Computed values

crystal, space group, system, theory, remark, ballistic quantum conductance at ΔEF = -0.2 eV [G₀], ballistic quantum conductance at ΔEF = -0.1 eV [G₀], ballistic quantum conductance at ΔEF = +0.1 eV [G₀], ballistic quantum conductance at ΔEF = +0.2 eV [G₀]
AuAl2, Fm-3m, "free-standing 1.49 nm diameter [110] nanowire, 41 atoms per repeat, as Al27Au14, 300 K, current along the wire", PBEsol on rescaled r2SCAN geometries, not checked against measurements; partly reconstructed from the ideal cut, 11.0, 10.5, 13.2, 12.7
cubic Mo3Al, Pm-3n, "free-standing 0.74 nm diameter [111] nanowire, 24 atoms per unit cell, composition Al6Mo18, T = 300 K, transport along the wire axis", r2SCAN, "not checked against measurements; magnetic here, unlike the bulk, perhaps spuriously; functionals differ widely on its moments; another spin state competes; another spin state is nearly tied, and may conduct very differently", 2.76, 3.22, 3.63, 3.29